[r2SCAN] Ca1 Ga2 Pt2(001) surface in I4/mmm: workfunction = 2.76 eV
[r2SCAN] Mo2 Ru1 Ti2(110) surface in I4/mmm: workfunction = 4.48 eV
[r2SCAN] B1 Mg2(0001) surface in P-3m1: workfunction = 4.00 eV
[r2SCAN] Ge3Se5 in Pmmn, (001) surface: workfunction = 4.82 eV
[r2SCAN] full-Heusler Ni2MnSn(221) surface: workfunction = 4.17 eV
[r2SCAN] Ir1 Ni2 O8 Pd1(010) surface in Cmm2: workfunction = 6.97 eV
[r2SCAN] Ni1 Si3 Y1(111) surface in Cmmm, spin polarization neglected: workfunction = 3.92 eV
[r2SCAN] Hf3 N2 Pb1(10-12) surface in P63/mmc: workfunction = 3.49 eV
[r2SCAN] N2 Ta1 Y1(110) surface in Pnma: workfunction = 3.13 eV
[r2SCAN+rVV10] Mo2 Te3(001) surface in C2/m: workfunction = 4.31 eV
[r2SCAN] CaCu5-type lanthanum pentanickel(21-31) surface in P6/mmm: workfunction = 3.74 eV [measured: LaNi5 (phase not stated): work function = 3.47 eV (1200 to 1450 K, thermionic, at maximum emission current, thermionic emission)]
[r2SCAN+rVV10] Sc7Ta2N11 in P4/mmm, (001) surface: workfunction = 4.17 eV
[r2SCAN] B1 Pd1(100) surface in Cmcm: workfunction = 5.04 eV
[r2SCAN] ScPt5Si in P4/mmm, (112) surface: workfunction = 5.11 eV
[r2SCAN] C49 hafnium digermanide(021) surface: workfunction = 4.64 eV
[r2SCAN] Mn1 Pt1 Si1(210) surface in Pnma: workfunction = 4.82 eV
[r2SCAN] Ga4 Mn3(010) surface in C2/m: workfunction = 4.40 eV
[r2SCAN+rVV10] C2 Te1 Y2(010) surface in Cmcm: workfunction = 3.46 eV
[r2SCAN] MnGa2 in P-1, (121) surface: workfunction = 4.15 eV
[r2SCAN] Al6 Nb3 Sc4 Zr1(11-20) surface in P6mm: workfunction = 4.22 eV
[r2SCAN+rVV10] As2 Mo2 Ta2 V2 W1(001) surface in I4/mmm: workfunction = 4.78 eV
[r2SCAN+D4] TiTe3 in P21/m, (101) surface: workfunction = 4.58 eV
[r2SCAN] Li2 Mg3 Ni1(01-11) surface in P-3m1, spin polarization neglected: workfunction = 3.16 eV
[r2SCAN] Zr2Co5AlB2 in P4/mbm, (111) surface: workfunction = 3.93 eV
[r2SCAN+rVV10] Ge1 Hf1 Te1(001) surface in P4/nmm: workfunction = 4.83 eV
[r2SCAN] N27 O9 Zr32(0001) surface in R-3m: workfunction = 4.54 eV
[r2SCAN] HfCoSi in Pnma, (210) surface: workfunction = 4.37 eV
[r2SCAN] MgZn2-type ZrOs2(10-11) surface: workfunction = 3.79 eV
[r2SCAN] Mo2 Nb1 W3(013) surface in Imma: workfunction = 4.07 eV
[r2SCAN] Re1 W3 Zr2(10-17) surface in R-3m: workfunction = 3.82 eV
[r2SCAN] Th3Ta2N7 in I4/mmm, (110) surface: workfunction = 3.04 eV
[r2SCAN] Al4 Au3 Pd3 Zn2(0001) surface in P-3m1: workfunction = 4.38 eV